RPBE ΔSCF on r²SCAN+rVV10 geometries predicts that a surface Ru atom (bonded to 6 Al and 4 Ru, and to C and Si of the adsorbate; 0.3 Å above the adsorbate-free surface's top heavy atom) beside reacted SiMe3F (split into C2H6FSi (on Ru) and CH3 (on Ru)) on clean RuAl(110) (at a coverage of 1.00/nm²) (remark: its lab check passed, but had no case like this; its calibration, in a metal, may not carry over; other products may be lower) has a core-level Ru 3d5/2 binding energy (from the Fermi level, calibrated to one measured line) of 279.15 eV.
r²SCAN ΔSCF on r²SCAN+rVV10 geometries gives a surface Ru atom (bonded to 9 Ru, and to Se of the adsorbate; level with the adsorbate-free surface's top heavy atom) beside intact adsorbed H2Se on bare (0001)-oriented ruthenium surface (at a coverage of 0.99/nm²) (remark: its lab check passed, but had no case like this; at best metastable, as a reacted form is lower) a core-level Ru 3d5/2 binding energy (from the Fermi level, calibrated to one measured line) of 279.72 eV, a core-level Ru 3d5/2 binding-energy shift (relative to the substrate's own line) of -0.28 eV, an initial-state part of the Ru 3d5/2 shift (relative to the substrate's own line) of -0.29 eV and a final-state (screening) part of the Ru 3d5/2 shift (relative to the substrate's own line) of 0.01 eV.